{"compound": "Re3CsO6F10", "space_group": "P-1", "method": "r²SCAN", "bulk modulus [GPa]": 10}
{"compound": "FeKO2", "space_group": "I-42d", "method": "r2SCAN with the gap of HSE06, with independent particles", "thin-film extinction coefficient (k) at λ = 248 nm": 0.59, "n (film, λ = 248 nm)": 2.58}